Formula, Symmetry, Method, Remark, Highest-frequency Γ mode without LO–TO splitting [cm^-1]
CdZrAg, P6₃/mmc, HSE, without LO-TO splitting, 221